Computed values

Task: estimate the r2SCAN meta-GGA result for MnSi₂ in #123.
Answer: cell parameter a 2.740 Å, lattice parameter c 5.115 Å, calculated density 4.805 g/cm³ and mean NN distance 2.363 Å
Experiment gives MnSi2 (phase not stated) a density of 5.24 g/cm³ (286 K).